Task: estimate the r2SCAN result for monoclinic BaYInO$_4$ (space group #14).
Answer: electron Fröhlich coupling constant 1.81, binding energy of the electron polaron 107 meV, polaron mass for electrons 0.53 m0, Fröhlich coupling constant α for holes 4.34, binding energy E$_{pol}$ of a hole polaron 264 meV and ⟨ħω_LO⟩ 57 meV

Task: estimate the r2SCAN+rVV10 and r2SCAN result for Tl2PbZrS4 (space group C2/c).
Answer: electron Fröhlich coupling constant 1.02, binding energy of the electron polaron 29 meV, polaron mass for electrons 0.40 m0, Fröhlich coupling constant α for holes 1.09, binding energy E$_{pol}$ of a hole polaron 32 meV and polaron mass for holes 0.47 m0

Task: estimate the r2SCAN+rVV10 and r2SCAN result for monoclinic BiTaF$_8$ (space group #11).
Answer: electron Fröhlich coupling constant 13.6, Fröhlich coupling constant α for holes 14.5 and ⟨ħω_LO⟩ 43 meV

Task: estimate the r2SCAN result for monoclinic iodine(V) oxide (space group #14).
Answer: electron Fröhlich coupling constant 3.04, binding energy of the electron polaron 151 meV, polaron mass for electrons 1.7 m0 and ⟨ħω_LO⟩ 48 meV

Q: What does r2SCAN+rVV10 and r2SCAN give for tetragonal AgIn$_5$S$_8$ (space group #111)?
A: The electron Fröhlich coupling constant is 0.766, the binding energy of the electron polaron is 20 meV, the polaron mass for electrons is 0.23 m0, the Fröhlich coupling constant α for holes is 2.57, the binding energy E$_{pol}$ of a hole polaron is 68 meV and the polaron mass for holes is 3.8 m0.

Q: What does r2SCAN give for orthorhombic strontium imide (space group #62)?
A: The electron Fröhlich coupling constant is 2.82, the binding energy of the electron polaron is 150 meV, the polaron mass for electrons is 1.3 m0, the Fröhlich coupling constant α for holes is 3.34, the binding energy E$_{pol}$ of a hole polaron is 178 meV and the polaron mass for holes is 2.2 m0.

Task: estimate the r2SCAN result for rhombohedral rubidium iodate (space group #160).
Answer: electron Fröhlich coupling constant 2.97, binding energy of the electron polaron 94 meV, polaron mass for electrons 1.1 m0, Fröhlich coupling constant α for holes 4.23, binding energy E$_{pol}$ of a hole polaron 138 meV and polaron mass for holes 3.6 m0

Task: estimate the r2SCAN+rVV10 and r2SCAN result for triclinic CuC$_3$N$_3$H$_4$Cl (space group #2).
Answer: electron Fröhlich coupling constant 3.48, binding energy of the electron polaron 89 meV, polaron mass for electrons 7.1 m0, Fröhlich coupling constant α for holes 5.53 and ⟨ħω_LO⟩ 24 meV